Within revTPSS, Ge3S3Se2Sn2 [#8] (remark: doubtful: it includes the strain energy of another functional's geometry) is found to have a formation energy of -0.3 eV per atom.